Computed values

Compound	System	Functional	Remark	Result
CH3NH(ads) → CH3N(ads) + H(ads) on the Rh(111) surface	-	harmonic transition-state theory on r²SCAN+rVV10//rev-vdW-DF2	the same calculation in rev-vdW-DF2 missed its lab check on barriers; the slab's lower magnetic state isn't used	log10 of the forward rate constant in s⁻¹ (200 °C) 5.8; log10 of the forward rate constant in s⁻¹ (300 °C) 7.2; log10 of the forward rate constant in s⁻¹ (400 °C) 8.1; log10 of the backward rate constant in s⁻¹ (300 °C, per site at unit coverages) 1.2
polar orthorhombic (Pca21) ZrO2 with La on 6.25% of the cation sites and Nb on 6.25% of the cation sites	(001) film at +2% biaxial strain, one quasi-random Zr28La2Nb2O64 cell	r²SCAN+rVV10	-	effective coordination number of O 3.2; mean bond length of O 2.148 Å
Ta(CH3O)N adsorbed on N-terminated ε-TaN(10-11)	-	rev-vdW-DF2	-	net Bader charge on the adsorbate 0.15 e; work function change on adsorption (one adsorbate per 1.12 nm²) -0.43 eV; highest harmonic wavenumber of the adsorbate 2994 cm-1
low-cristobalite SiO2(101) carrying 4.9 single (non-geminal) silanols per nm²	MoOCl4 adsorbed, lateral cell area 1.63 nm², under 10 Pa of gas	transition-state theory on rev-vdW-DF2//r²SCAN+rVV10	not checked against measurements	log10 of the equilibrium fractional coverage by the intact molecule, ignoring reactions (250 °C) -7.0
BC on the Si-terminated (111) surface of NiSi2	-	optB88-vdW//rev-vdW-DF2	the same calculation in rev-vdW-DF2 missed its lab check	formation energy (against BH3(g), CH4(g) and H2(g)) 2.13 eV
H/Si(110) (H-capped everywhere but the reacting site)	band of the bend of SiH bonded to three Si (the lower in wavenumber of 2 such; one mode per cell) at the reacting site after the step Si2H5* → SiH* + SiH4(g) (at two bonded surface atoms (Si-Si2H5 and Si-H)), simulation cell of 1.3 nm²	rev-vdW-DF2	the product may have lower forms	harmonic wavenumber 583 cm-1
gas-phase dissociative ionization e⁻ + ZnMe(GeH3) → Zn(GeH3)⁺ + CH3 + 2 e⁻	-	B2GP-PLYP-D3(BJ)//ωB97X-D3(BJ)	not checked against measurements	thermochemical threshold energy at 0 K 9.71 eV
β-Ga2O3	Li_Ga defect, on Ga bonded to 4 O at 1.84 Å on average, magnetization 3 μB per cell at charge +1 and 2 μB per cell at charge 0, not the lowest-energy form at charge 0	HISS	the spin is unsure; such values missed their lab check	emission width at 0 K (electron capture at charge +1) 0.57 eV
baddeleyite-type HfO2	S_O defect, on O bonded to 3 Hf at 2.08 Å on average, magnetization 0 μB per cell at charge +6 and 1 μB per cell at charge +5, not the lowest-energy form at charge +6	DD-r²SCAN	it has rearranged away from the named sites; the same atoms are lower as another defect; one charge is never the lowest (negative U); an unsure charge correction	mass-weighted displacement ΔQ between the charge states (+6/+5) 5.85 amu^½ Å; largest displacement of an atom between the charge states (+6/+5) 0.79 Å
reorganized amorphous InGaZnO4 surface with OH termination after HF adsorption to a coverage of 5.2 nm⁻²	removal of one surface atom as H2O(g), cell area 1.16 nm²	RPBE//r²SCAN+rVV10	not checked against measurements; a rebuilt layer, which a real surface needn't reach; an upper bound; one patch of a glass that a learned potential made	removal energy (at the easiest site found, with any ligands taken from the surface) 0.46 eV
SiCl2I2(ads) → SiClI2(ads) + Cl(ads) on Si-terminated tetragonal MoSi2(112)	-	r²SCAN+rVV10//rev-vdW-DF2	the same calculation in rev-vdW-DF2 missed its lab check; an adsorbate has partly split; the path may rise further; the barrier may be far too high, as the path may not begin at the reactant's lowest pose; only an estimate, as no saddle converged	activation barrier from the adsorbed reactant 0.45 eV
monoclinic ZrO2	O_i defect, charge +1, spin 1/2, about C1 symmetry, nucleus: Zr with 8 O at 2.07 to 2.59 Å, 2.59 Å from the atom with the most spin	PBEsol on HSE06 geometries	this charge is never the stable one	quadrupole coupling eQVzz/h of ⁹¹Zr -25.3 MHz; net spin on the atom (in its Voronoi cell) -0.003 electrons
In-Ga-Zn oxide (amorphous, 3:1:1 metal atomic ratio)	O atom (bonded to 2 In and 1 Zn; 3.79 Å from the defect) at an O vacancy (charge +2; the missing O was bonded to 2 In and 1 Zn; nearest metals In at 2.6 Å, In at 2.6 Å, Zn at 2.9 Å, Ga at 3.1 Å and In at 3.5 Å)	LAK on r²SCAN geometries	such values missed their lab check; a learned potential made the glass; includes a lasting rearrangement of the glass	quadrupole coupling C_Q of ¹⁷O 4.10 MHz
pristine (100) surface of TiN	reaction [C2H3O2]* + MoO2Br2 → Br* + [C2H3O2]MoO2Br* at a full inhibitor layer of acetic acid (bound by AcOH → C2H3O2* + ½ H2; 5.6 per nm²), lateral cell area 1.78 nm², under 10 Pa of gas	transition-state theory on optB88-vdW//r²SCAN+rVV10	not checked against measurements; from a constrained structure, not a true saddle; the adsorbed precursor is ionized, so this holds only at about one per cell; the constraint may raise the top; with estimated vibrations	Arrhenius activation energy of the reaction from the adsorbed state (400 °C) 1.37 eV; log10 of the rate constant of the reaction from the adsorbed state in s⁻¹ (400 °C) 0.9; log10 of the forward rate per site in s⁻¹, ignoring the reverse reaction (400 °C) -6.8
beta-Si3N4	(H_i + C_Si) complex, N↑ − N↓ equivalent to 1 μB at q = 0 and 0 μB at q = -1, higher-lying local minimum at q = 0	HSE06	it has rearranged away from the named sites; one charge is never the lowest (negative U)	mass-weighted displacement ΔQ between the charge states (0/-1) 1.04 amu^½ Å; largest displacement of an atom between the charge states (0/-1) 0.11 Å
amorphous Al2O3 surface bearing 7.2 OH groups per nm²	reaction [C6H6N]* + WCl5 → Cl* + [C6H6N]WCl4 at a full inhibitor layer of aniline (bound by aniline + OH* → C6H6N* + H2O; 4.5 per nm²), supercell area of 1.11 nm²	HSE06-D3(BJ)//r²SCAN+rVV10	not checked against measurements; one patch of a glass that a learned potential made; the slab has a lower form; the top may be a constrained point on the way into the layer	transition-state energy (relative to the separated reactants) 1.87 eV